## SnO2 (P42/mnm) doped on the Sn site at an atomic ratio Sb/(Sb + Sn) = 3.12% (8.6×10²⁰ cm⁻³), periodic array of neutral dopants, at the undoped r2SCAN lattice, no spin-orbit coupling
HSE06 on r2SCAN geometries results
remark: not checked against measurements
EF relative to the CB edge (undoped host, equal number of excess electrons, jellium countercharge): 1.159 eV

## SiGe (F-43m) with Sb replacing 3.12% of the Si atoms (7.3×10²⁰ cm⁻³), ordered alloy, periodic array of neutral dopants, at the undoped r2SCAN lattice, no spin-orbit coupling
TASK on r2SCAN geometries results
remark: not checked against measurements
EF relative to the CB edge (undoped host, rigid bands, equal number of added electrons): 0.237 eV
N(EF) of the undoped host with rigid bands filled to the same electron concentration: 4.6e+21 per eV per cm³

## β-Ga2O3 (C2/m) with Br on 5.56% of the O sites (3.2×10²¹ cm⁻³), periodic array of neutral dopants, site beside 3 Ga (1 of them tetrahedral), at the undoped r2SCAN lattice, no spin-orbit coupling
r²SCAN results
remark: not checked against measurements; forms that distort the whole host were lower
EF relative to the CB edge (undoped host, rigid bands, equal number of added electrons): 1.895 eV
N(EF) of the undoped host with rigid bands filled to the same electron concentration: 3.6e+21 per eV per cm³

## Ga-site-doped InGaZnO4 (R3m, Sn/(Sn + Ga) = 4 at.%, N_Sn = 4.9×10²⁰ cm⁻³), crystal with Ga and Zn in separate layers, periodic array of neutral dopants, at the undoped r2SCAN lattice, no spin-orbit coupling
LAK on r2SCAN geometries results
remark: not checked against measurements
EF relative to the CB edge (undoped host, rigid bands, equal number of added electrons): 0.762 eV
N(EF) of the undoped host with rigid bands filled to the same electron concentration: 1.2e+21 per eV per cm³

## rhombohedral InGaZnO4 (R3m) with Zr substituting for 11.1% of the In (1.4×10²¹ dopants per cm³), crystal with Ga and Zn in separate layers, periodic array of neutral dopants, at the undoped r2SCAN lattice, no spin-orbit coupling
TASK on r2SCAN geometries results
remark: not checked against measurements
EF relative to the CB edge (undoped host, rigid bands, equal number of added electrons): 1.249 eV
N(EF) of the undoped host with rigid bands filled to the same electron concentration: 2.1e+21 per eV per cm³

## S-substituted GaN (P63mc, N-site dopant fraction 2.08%, dopant density 9.2×10²⁰ cm⁻³), periodic array of neutral dopants, at the undoped r2SCAN lattice, no spin-orbit coupling
TASK on r2SCAN geometries results
remark: not checked against measurements
EF relative to the CB edge (undoped host, equal number of excess electrons, jellium countercharge): 1.161 eV

## InP (F-43m) with Si on 6.25% of the In sites (1.2×10²¹ cm⁻³), periodic array of neutral dopants, at the undoped r2SCAN+rVV10 lattice, no spin-orbit coupling
HSE06 on r2SCAN geometries results
remark: not checked against measurements; the sampled k-points may miss some valleys
EF relative to the CB edge (undoped host, equal number of excess electrons, jellium countercharge): 1.104 eV

## β-Ga2O3 (C2/m) with W on 4.17% of the Ga sites (1.6×10²¹ cm⁻³), periodic array of neutral dopants, site beside 6 O, at the undoped r2SCAN lattice, site symmetry m, no spin-orbit coupling
LAK on r2SCAN geometries results
remark: not checked against measurements; dopant states pin the Fermi level, so the carrier count is an estimate
EF relative to the CB edge (undoped host, rigid bands, equal number of added electrons): 0.237 eV
N(EF) of the undoped host with rigid bands filled to the same electron concentration: 5.3e+20 per eV per cm³

## InAs (F-43m) with Te on 1.56% of the As sites (2.8×10²⁰ cm⁻³), periodic array of neutral dopants, at the undoped r2SCAN+rVV10 lattice, no spin-orbit coupling
r²SCAN results
remark: not checked against measurements; the sampled k-points may miss some valleys
Fermi energy EF above the conduction-band minimum (CBM): 1.190 eV

## InGaZnO4 (R3m) with W on 25% of the In sites (3.1×10²¹ cm⁻³), crystal with Ga and Zn in separate layers, periodic array of neutral dopants, at the undoped r2SCAN lattice, no spin-orbit coupling
LAK on r2SCAN geometries results
remark: not checked against measurements; dopant states pin the Fermi level, so the carrier count is an estimate
EF relative to the CB edge (undoped host, rigid bands, equal number of added electrons): 0.680 eV
N(EF) of the undoped host with rigid bands filled to the same electron concentration: 1e+21 per eV per cm³

## SnO2 (P42/mnm) with P on 4.17% of the Sn sites (1.1×10²¹ cm⁻³), periodic array of neutral dopants, at the undoped r2SCAN lattice, no spin-orbit coupling
TASK on r2SCAN geometries results
remark: not checked against measurements
Fermi energy EF above the conduction-band minimum (CBM): 1.234 eV

## Zn-site-doped InGaZnO4 (R3m, Ti/(Ti + Zn) = 6.25 at.%, N_Ti = 7.7×10²⁰ cm⁻³), crystal with Ga and Zn in separate layers, periodic array of neutral dopants, at the undoped r2SCAN lattice, no spin-orbit coupling
TASK on r2SCAN geometries results
remark: not checked against measurements; the Fermi level is uncertain
Fermi energy EF above the conduction-band minimum (CBM): 1.279 eV

## bulk Ge (Fd-3m) containing Sb_Ge defects at a site fraction of 0.463% (2.0×10²⁰ cm⁻³), periodic array of neutral dopants, at the undoped r2SCAN lattice, no spin-orbit coupling, conduction band edge taken at L
r²SCAN results
remark: not checked against measurements; the sampled k-points may miss some valleys
Fermi energy EF above the conduction-band minimum (CBM): 0.210 eV

## hexagonal ZnO (P63mc) with Lu substituting for 6.25% of the Zn atoms (2.6×10²¹ cm⁻³), periodic array of neutral dopants, at the undoped r2SCAN lattice, no spin-orbit coupling
TASK on r2SCAN geometries results
remark: not checked against measurements
EF relative to the CB edge (undoped host, rigid bands, equal number of added electrons): 1.711 eV
N(EF) of the undoped host with rigid bands filled to the same electron concentration: 3.2e+21 per eV per cm³

## SnO2 (P42/mnm) doped on the Sn site at an atomic ratio Mo/(Mo + Sn) = 2.08% (5.7×10²⁰ cm⁻³), periodic array of neutral dopants, at the undoped r2SCAN lattice, no spin-orbit coupling
r²SCAN results
remark: not checked against measurements; dopant states pin the Fermi level, so the carrier count is an estimate
EF relative to the CB edge (undoped host, rigid bands, equal number of added electrons): 0.333 eV
N(EF) of the undoped host with rigid bands filled to the same electron concentration: 5.1e+20 per eV per cm³

## Zn-site-doped InGaZnO4 (R3m, Nb/(Nb + Zn) = 6.25 at.%, N_Nb = 7.7×10²⁰ cm⁻³), crystal with Ga and Zn in separate layers, periodic array of neutral dopants, at the undoped r2SCAN lattice, no spin-orbit coupling
r²SCAN results
remark: not checked against measurements; the band is ill-defined, so it's taken as rigid; dopant states pin the Fermi level, so the carrier count is an estimate
Fermi energy EF above the conduction-band minimum (CBM): 1.238 eV

## InP (F-43m) with Se replacing 1.56% of the P atoms (3.1×10²⁰ cm⁻³), periodic array of neutral dopants, at the undoped r2SCAN+rVV10 lattice, no spin-orbit coupling
TASK on r2SCAN geometries results
remark: not checked against measurements; the sampled k-points may miss some valleys
Fermi energy EF above the conduction-band minimum (CBM): 0.659 eV

## 2H-MoS2 (P63/mmc) with Br on 6.25% of the S sites (2.3×10²¹ cm⁻³), bulk layered crystal, periodic array of neutral dopants, at the undoped r2SCAN+rVV10 lattice, no spin-orbit coupling
HSE06 on r2SCAN+rVV10 geometries results
remark: not checked against measurements
EF relative to the CB edge (undoped host, equal number of excess electrons, jellium countercharge): 0.184 eV

## β-Ga2O3 (C2/m) with Sn on 4.17% of the Ga sites (1.6×10²¹ cm⁻³), periodic array of neutral dopants, site beside 6 O, at the undoped r2SCAN lattice, site symmetry m, no spin-orbit coupling
r²SCAN results
remark: not checked against measurements
EF relative to the CB edge (undoped host, rigid bands, equal number of added electrons): 1.358 eV
N(EF) of the undoped host with rigid bands filled to the same electron concentration: 2.3e+21 per eV per cm³

## GaN (P63mc) with Sn on 6.25% of the Ga sites (2.7×10²¹ cm⁻³), periodic array of neutral dopants, at the undoped r2SCAN lattice, no spin-orbit coupling
HSE06 on r2SCAN geometries results
remark: not checked against measurements; the Fermi level is uncertain
Fermi energy EF above the conduction-band minimum (CBM): 1.799 eV

## Si3Ge:Bi (P-4m2, [Bi] = 2.5×10²⁰ cm⁻³, 0.694% of Si sites), ordered alloy, periodic array of neutral dopants, site beside 2 Si and 2 Ge, at the undoped r2SCAN lattice, site symmetry mm2, no spin-orbit coupling
LAK on r2SCAN geometries results
remark: not checked against measurements; another form is close in energy, and other methods may prefer it; the sampled k-points may miss some valleys
EF relative to the CB edge (undoped host, equal number of excess electrons, jellium countercharge): 0.225 eV

## Te-doped 3C-SiC (F-43m, 4.5×10²⁰ cm⁻³, 0.926% of C sites substituted), periodic array of neutral dopants, at the undoped r2SCAN lattice, no spin-orbit coupling
LAK on r2SCAN geometries results
remark: not checked against measurements
EF relative to the CB edge (undoped host, rigid bands, equal number of added electrons): 0.455 eV
N(EF) of the undoped host with rigid bands filled to the same electron concentration: 3.2e+21 per eV per cm³

## 3C-SiC (F-43m) with N on 3.12% of the C sites (1.5×10²¹ cm⁻³), periodic array of neutral dopants, at the undoped r2SCAN lattice, no spin-orbit coupling
HSE06 on r2SCAN geometries results
remark: not checked against measurements
Fermi energy EF above the conduction-band minimum (CBM): 0.642 eV

## ZnO (P63mc) with H on 2.78% of the O sites (1.2×10²¹ cm⁻³), periodic array of neutral dopants, at the undoped r2SCAN lattice, site symmetry 3m, no spin-orbit coupling
TASK on r2SCAN geometries results
remark: not checked against measurements; another form is close in energy, and other methods may prefer it
Fermi energy EF above the conduction-band minimum (CBM): 0.924 eV

## bulk Si (Fd-3m) containing Sb_Si defects at a site fraction of 0.781% (3.9×10²⁰ cm⁻³), periodic array of neutral dopants, at the undoped r2SCAN lattice, no spin-orbit coupling
HSE06 on r2SCAN geometries results
remark: not checked against measurements
EF relative to the CB edge (undoped host, equal number of excess electrons, jellium countercharge): 0.167 eV

## hydrogen-doped β-Ga2O3 (C2/m) at a doping level of 6.3×10²⁰ cm⁻³ (1.11% of the oxygen sites), periodic array of neutral dopants, site beside 3 Ga (1 of them tetrahedral), at the undoped r2SCAN lattice, site symmetry m, no spin-orbit coupling
r²SCAN results
remark: not checked against measurements; another form is close in energy, and other methods may prefer it
Fermi energy EF above the conduction-band minimum (CBM): 0.780 eV

## SiGe (F-43m) with Bi replacing 0.926% of the Ge atoms (2.2×10²⁰ cm⁻³), ordered alloy, periodic array of neutral dopants, at the undoped r2SCAN lattice, no spin-orbit coupling
TASK on r2SCAN geometries results
remark: not checked against measurements
EF relative to the CB edge (undoped host, rigid bands, equal number of added electrons): 0.104 eV
N(EF) of the undoped host with rigid bands filled to the same electron concentration: 3.1e+21 per eV per cm³

## GaAs (F-43m) with Si replacing 3.12% of the Ga atoms (6.9×10²⁰ cm⁻³), periodic array of neutral dopants, at the undoped r2SCAN lattice, no spin-orbit coupling
TASK on r2SCAN geometries results
remark: not checked against measurements
EF relative to the CB edge (undoped host, rigid bands, equal number of added electrons): 0.656 eV
N(EF) of the undoped host with rigid bands filled to the same electron concentration: 3.4e+21 per eV per cm³

## SnO2 (P42/mnm) with W on 4.17% of the Sn sites (1.1×10²¹ cm⁻³), periodic array of neutral dopants, at the undoped r2SCAN lattice, no spin-orbit coupling
LAK on r2SCAN geometries results
remark: not checked against measurements; dopant states pin the Fermi level, so the carrier count is an estimate
Fermi energy EF above the conduction-band minimum (CBM): 0.865 eV

## cubic SiC (3C, F-43m) with 3.12% of the silicon atoms replaced by bismuth (1.5×10²¹ cm⁻³), periodic array of neutral dopants, at the undoped r2SCAN lattice, no spin-orbit coupling
TASK on r2SCAN geometries results
remark: not checked against measurements
EF relative to the CB edge (undoped host, rigid bands, equal number of added electrons): 0.688 eV
N(EF) of the undoped host with rigid bands filled to the same electron concentration: 3.7e+21 per eV per cm³

## InP (F-43m) with Si on 1.56% of the In sites (3.1×10²⁰ cm⁻³), periodic array of neutral dopants, at the undoped r2SCAN+rVV10 lattice, no spin-orbit coupling
r²SCAN results
remark: not checked against measurements; the sampled k-points may miss some valleys
EF relative to the CB edge (undoped host, equal number of excess electrons, jellium countercharge): 0.819 eV

## SiGe (F-43m) with Bi replacing 0.926% of the Si atoms (2.2×10²⁰ cm⁻³), ordered alloy, periodic array of neutral dopants, at the undoped r2SCAN lattice, no spin-orbit coupling
LAK on r2SCAN geometries results
remark: not checked against measurements; the Fermi level is uncertain
Fermi energy EF above the conduction-band minimum (CBM): 0.125 eV